Relaxed structures from a DFT study of these cases:
- solid Eu(C4H14NSi2)3(thf)2 (C4H14NSi2 has SMILES C[SiH](C)[N-][SiH](C)C); molecular crystal
- gaseous Eu(C4H14NSi2)3(thf)2 (C4H14NSi2 has SMILES C[SiH](C)[N-][SiH](C)C)

They can include metastable forms, forms that only their symmetry keeps from distorting, and reference structures, such as a clean host or a free molecule. Many lattices were held, and may come from another functional.

The crystal (EuSi6C20H58N3O2), relaxed in rev-vdW-DF2 with the lattice free:
{"group": "P2_1/c", "cell": {"a": 12.988, "b": 16.262, "c": 16.43, "beta": 90.62}, "sites": [["C", "4e", 0.006, 0.5978, 0.7034], ["C", "4e", 0.0115, 0.011, 0.3014], ["C", "4e", 0.0521, 0.1238, 0.0284], ["C", "4e", 0.0956, 0.5075, 0.2364], ["C", "4e", 0.1016, 0.0825, 0.7637], ["C", "4e", 0.1186, 0.7086, 0.0947], ["C", "4e", 0.1421, 0.0453, 0.5066], ["C", "4e", 0.148, 0.7299, 0.3322], ["C", "4e", 0.1976, 0.2141, 0.3582], ["C", "4e", 0.2065, 0.2403, 0.107], ["C", "4e", 0.2816, 0.0132, 0.9443], ["C", "4e", 0.3298, 0.7348, 0.5389], ["C", "4e", 0.3427, 0.5487, 0.0017], ["C", "4e", 0.3527, 0.6749, 0.2601], ["C", "4e", 0.3857, 0.0644, 0.7028], ["C", "4e", 0.4034, 0.1625, 0.4298], ["C", "4e", 0.4178, 0.1461, 0.7423], ["C", "4e", 0.4382, 0.1068, 0.0504], ["C", "4e", 0.4884, 0.0201, 0.694], ["C", "4e", 0.4994, 0.1177, 0.8028], ["Eu", "4e", 0.2582, 0.5329, 0.7263], ["H", "4e", 0.0055, 0.6735, 0.4719], ["H", "4e", 0.0105, 0.0647, 0.031], ["H", "4e", 0.0122, 0.5819, 0.6384], ["H", "4e", 0.0131, 0.5157, 0.8632], ["H", "4e", 0.0347, 0.6606, 0.7132], ["H", "4e", 0.045, 0.7235, 0.1241], ["H", "4e", 0.047, 0.0722, 0.3026], ["H", "4e", 0.0748, 0.0721, 0.4749], ["H", "4e", 0.0851, 0.1354, 0.1931], ["H", "4e", 0.093, 0.1263, 0.9699], ["H", "4e", 0.0987, 0.6944, 0.2899], ["H", "4e", 0.101, 0.5492, 0.2893], ["H", "4e", 0.1019, 0.6916, 0.0308], ["H", "4e", 0.1022, 0.7178, 0.8547], ["H", "4e", 0.1136, 0.0041, 0.5547], ["H", "4e", 0.1168, 0.1228, 0.7112], ["H", "4e", 0.1442, 0.2122, 0.3057], ["H", "4e", 0.1465, 0.2116, 0.6077], ["H", "4e", 0.1507, 0.6536, 0.1252], ["H", "4e", 0.1527, 0.2031, 0.4138], ["H", "4e", 0.1558, 0.5243, 0.1929], ["H", "4e", 0.1614, 0.0937, 0.8101], ["H", "4e", 0.1661, 0.6312, 0.5561], ["H", "4e", 0.1666, 0.69, 0.3847], ["H", "4e", 0.1708, 0.5917, 0.9124], ["H", "4e", 0.1845, 0.0959, 0.5366], ["H", "4e", 0.2126, 0.5262, 0.4429], ["H", "4e", 0.2294, 0.223, 0.8626], ["H", "4e", 0.2485, 0.2464, 0.0493], ["H", "4e", 0.2613, 0.248, 0.6574], ["H", "4e", 0.2625, 0.0721, 0.9143], ["H", "4e", 0.3069, 0.7404, 0.9789], ["H", "4e", 0.315, 0.633, 0.216], ["H", "4e", 0.3175, 0.5755, 0.0599], ["H", "4e", 0.3254, 0.6785, 0.8406], ["H", "4e", 0.3346, 0.0299, 0.7438], ["H", "4e", 0.3423, 0.517, 0.4084], ["H", "4e", 0.3457, 0.0722, 0.6439], ["H", "4e", 0.3539, 0.1783, 0.772], ["H", "4e", 0.3554, 0.1502, 0.2674], ["H", "4e", 0.3664, 0.6401, 0.3169], ["H", "4e", 0.369, 0.5481, 0.5847], ["H", "4e", 0.3703, 0.1584, 0.4914], ["H", "4e", 0.3746, 0.7171, 0.0706], ["H", "4e", 0.3815, 0.6822, 0.5287], ["H", "4e", 0.3889, 0.5957, 0.9705], ["H", "4e", 0.3932, 0.0041, 0.5154], ["H", "4e", 0.4143, 0.1673, 0.0263], ["H", "4e", 0.4281, 0.6925, 0.2353], ["H", "4e", 0.4311, 0.2262, 0.4219], ["H", "4e", 0.4432, 0.6642, 0.6796], ["H", "4e", 0.4515, 0.1879, 0.6968], ["H", "4e", 0.4649, 0.0911, 0.858], ["H", "4e", 0.4685, 0.1168, 0.1126], ["H", "4e", 0.471, 0.1216, 0.4284], ["H", "4e", 0.4735, 0.5343, 0.8639], ["H", "4e", 0.4833, 0.547, 0.2013], ["H", "4e", 0.4984, 0.5842, 0.4877], ["N", "4e", 0.2341, 0.057, 0.1207], ["N", "4e", 0.2445, 0.672, 0.6969], ["N", "4e", 0.2638, 0.0354, 0.35], ["O", "4e", 0.0741, 0.5415, 0.7491], ["O", "4e", 0.4453, 0.5521, 0.7399], ["Si", "4e", 0.1461, 0.1352, 0.1156], ["Si", "4e", 0.2142, 0.7035, 0.5998], ["Si", "4e", 0.229, 0.5151, 0.9372], ["Si", "4e", 0.2679, 0.7328, 0.78], ["Si", "4e", 0.3046, 0.1357, 0.3488], ["Si", "4e", 0.3267, 0.0328, 0.0521]]}

A free molecule (20 C, 1 Eu, 58 H, 3 N, 2 O and 6 Si atoms), relaxed in rev-vdW-DF2:
90
pbc="F F F"
H 0.004 -3.394 2.332
H -0.031 -3.339 0.534
H -3.027 -1.242 1.336
H -2.277 -0.993 2.946
H 1.781 0.457 -3.031
H 2.704 1.148 -1.659
H -0.353 3.213 -0.985
H -0.626 2.785 -2.711
H -1.804 -4.996 1.83
H -2.41 -3.964 0.501
H -3.834 -3.262 2.397
H -2.447 -3.324 3.514
H 3.188 2.886 -3.271
H 1.691 2.561 -4.182
H 1.063 4.566 -2.918
H 1.919 3.985 -1.459
H 0.938 2.741 3.81
H 2.067 4.08 3.47
H 2.688 2.517 4.052
H 3.958 2.532 -0.051
H 3.965 3.947 1.035
H 4.6 2.382 1.598
H 0.793 -0.776 4.095
H 2.31 -0.018 4.629
H 2.234 -1.784 4.414
H 4.779 0.001 2.666
H 4.613 -0.689 1.03
H 4.617 -1.758 2.458
H 2.411 -3.867 0.284
H 1.917 -4.718 -1.205
H 3.62 -4.257 -0.962
H 2.619 -1.562 -4.046
H 2.125 -3.267 -3.954
H 3.795 -2.806 -3.556
H -0.932 -4.537 -1.453
H -0.194 -4.492 -3.07
H -1.95 -4.272 -2.893
H -0.754 -0.348 -4.005
H -1.85 -1.666 -4.483
H -0.09 -1.852 -4.7
H -4.172 -0.962 -0.898
H -5.146 0.148 -1.89
H -5.132 0.325 -0.118
H -2.955 3.755 -1.511
H -4.395 3.307 -0.568
H -4.361 3.019 -2.321
H -4.216 0.579 2.495
H -4.69 2.169 1.859
H -3.973 2.045 3.48
H -0.903 4.037 1.4
H -2 4.155 2.796
H -2.648 4.309 1.144
H 1.111 3.188 0.804
H 1.796 -1.798 1.461
H 3.228 -1.285 -1.057
H -1.883 -1.622 -1.49
H -2.293 0.9 -2.384
H -1.201 1.284 2.663
N 1.723 0.732 1.412
N 0.665 -1.682 -1.433
N -1.948 1.163 0.195
O -1.027 -1.787 1.472
O 0.659 1.531 -1.642
C -0.625 -3.194 1.446
C -2.357 -1.68 2.091
C 1.906 1.344 -2.394
C 0.129 2.867 -1.909
C -1.936 -3.957 1.496
C -2.75 -3.104 2.478
C 2.121 2.642 -3.171
C 1.34 3.672 -2.343
C 1.931 2.988 3.403
C 3.811 2.856 0.992
C 1.89 -0.82 4.001
C 4.278 -0.782 2.074
C 2.578 -3.932 -0.803
C 2.741 -2.492 -3.469
C -0.974 -4.039 -2.435
C -0.867 -1.443 -4.035
C -4.507 0.083 -0.993
C -3.748 2.997 -1.405
C -3.927 1.64 2.455
C -1.908 3.776 1.764
Si 2.093 2.389 1.624
Si 2.408 -0.62 2.199
Si 2.26 -2.276 -1.653
Si -0.723 -2.172 -2.304
Si -3.041 1.266 -1.127
Si -2.206 1.914 1.717
Eu 0.025 -0.055 0.093

A free molecule (20 C, 1 Eu, 58 H, 3 N, 2 O and 6 Si atoms), relaxed in rev-vdW-DF2:
90
pbc="F F F"
H 2.149 -0.509 -3.462
H 0.398 -0.11 -3.358
H 0.502 -3.236 -1.302
H 2.251 -2.901 -1.091
H -0.932 -0.144 3.249
H -2.683 0.062 2.896
H -2.47 2.5 0.615
H -0.871 3.028 1.229
H 1.187 -2.123 -5.06
H -0.224 -2.403 -3.998
H 1.289 -4.252 -3.355
H 2.706 -3.174 -3.437
H -2.358 1.704 4.704
H -0.75 2.156 4.064
H -2.2 3.883 3.06
H -3.494 2.693 2.773
H 4.049 -0.131 2.53
H 4.062 1.004 3.908
H 4.709 1.512 2.33
H 1.053 3.754 2.589
H 2.186 3.454 3.935
H 2.798 3.976 2.346
H 4.109 -0.261 -0.989
H 5.056 1.04 -0.234
H 4.751 1.074 -1.988
H 3.813 3.931 -0.059
H 2.163 4.223 -0.673
H 3.497 3.89 -1.81
H -0.888 2.25 -4.654
H -0.193 3.824 -4.193
H 0.716 2.328 -3.876
H -2.586 4.626 -2.614
H -3.304 3.591 -1.356
H -3.419 3.122 -3.067
H -3.158 0.647 -4.391
H -3.405 -1.102 -4.191
H -1.769 -0.458 -4.488
H -4.098 0.28 -0.231
H -4.861 -0.649 -1.543
H -4.643 1.112 -1.713
H -1.966 -3.781 -0.96
H -3.16 -4.471 0.163
H -1.445 -4.934 0.299
H -2.117 -2.524 3.783
H -1.593 -4.151 3.293
H -3.285 -3.659 3.06
H 0.644 -5.047 2.054
H 2.392 -4.768 1.913
H 1.358 -4.712 0.462
H 1.201 -1.317 4.009
H 2.283 -2.728 4.068
H 0.526 -2.951 4.255
H 1.202 0.769 3.134
H 1.794 1.434 -1.868
H -0.249 3.41 -1.221
H -1.967 -1.418 -1.58
H -2.866 -1.606 0.966
H 2.298 -1.86 1.218
N 1.833 1.287 0.665
N -1.285 1.036 -1.619
N -0.281 -1.951 1.146
O 1.105 -1.322 -1.838
O -1.36 1.044 1.611
C 1.143 -0.908 -3.242
C 1.386 -2.764 -1.756
C -1.706 0.574 2.95
C -1.775 2.444 1.465
C 0.857 -2.184 -4.014
C 1.633 -3.221 -3.192
C -1.768 1.839 3.787
C -2.402 2.834 2.804
C 3.914 0.924 2.818
C 2.044 3.346 2.846
C 4.305 0.823 -1.011
C 3.078 3.63 -0.824
C -0.292 2.769 -3.884
C -2.757 3.579 -2.312
C -2.719 -0.27 -3.963
C -4.18 0.19 -1.326
C -2.127 -4.094 0.083
C -2.242 -3.304 3.015
C 1.408 -4.45 1.53
C 1.298 -2.375 3.72
Si 2.206 1.541 2.315
Si 2.712 1.788 -0.713
Si -1.117 2.646 -2.19
Si -2.484 -0.085 -2.098
Si -1.838 -2.664 1.282
Si 1.14 -2.605 1.854
Eu 0.081 0.004 -0.054
